First-principles data

r2SCAN gives the neutral point defect V_P in SrCoZnP in P4/nmm (32-atom supercell) (remark: doubtful) a cell spin magnetic moment of 0.000 μ_B.
optB88-vdW predicts that the point defect Sb_Sn (site 1 of 2) in ZrSnS3Se in P3m1 (1 of 6 replaced) (remark: doubtful) has a cell spin magnetic moment of 0.110 μ_B and a largest on-site spin moment of 0.016 μ_B.
LDA predicts that the point defect Pb_Ga (site 3 of 3) in InGa3Al4Se8 in P3m1 (1 of 9 replaced) (remark: doubtful) has a cell spin magnetic moment of 0.246 μ_B and a largest on-site spin moment of 0.040 μ_B.
r2SCAN predicts that C substituting for O (next to 3 Al) in MgAl2O4 in Cmcm (1 in 24) has a cell spin magnetic moment of 2 μ_B and a largest on-site spin moment of 1.067 μ_B.